rev-vdW-DF2 gives an ordered monolayer of the silanetriol C4H12O3Si (O-H* + R-Si(OH)3 → O-Si(OH)2R* + H2O, R = butyl) on Si(111), with one OH on each top Si atom (3.13 molecules per nm², 2 per cell) (remark: the silanes aren't cross-linked) a number of tail bonds in the gauche conformation of 0 per cell, a number of adsorbate–surface bonds averaged over the molecules of 1 per molecule and an average Si–O bond length (molecule–surface) of 1.67 angstrom.

rev-vdW-DF2 predicts that an ordered monolayer of the aminosilane C15H35NOSi (O-H* + R-SiMe2(NMe2) → O-SiMe2R* + HNMe2, R = 11-hydroxyundecyl) on 4H-polytype SiC(0001) with every topmost Si atom bearing one OH (2.44 molecules per nm², 1 per cell) (remark: on the hexagonally stacked one of this polytype's two terraces) has a number of tail bonds in the gauche conformation of 0 per cell, a number of adsorbate–surface bonds averaged over the molecules of 1 per molecule and a length of the bond between the molecule's silicon atom and the surface oxygen atom of 1.68 angstrom.

rev-vdW-DF2 gives an ordered monolayer of the carboxylic acid C12H25NO2 (R-COOH → RCOO* + ½ H2, R = 11-aminoundecyl) on bare Rh(111) (4.6 molecules per nm², 2 per cell) a number of tail bonds in the gauche conformation of 0 per cell, a number of adsorbate–surface bonds averaged over the molecules of 2 per molecule and an average O–Rh bond length (molecule–surface) of 2.08 angstrom.

rev-vdW-DF2 gives an ordered monolayer of the phosphonic acid C11H26NO3P (R-PO(OH)2 → RPO3H* + H*, R = 11-aminoundecyl, H* on a surface anion) on bare rutile SnO2(110) (4.66 molecules per nm², 2 per cell) (remark: sensitive to the slab's thickness; not every molecule is bonded to the surface; a proton has passed between the heads, so the equation gives their average form) a number of tail bonds in the gauche conformation of 0 per cell, a number of adsorbate–surface bonds averaged over the molecules of 1 per molecule and an average O–Sn bond length (molecule–surface) of 2.08 angstrom.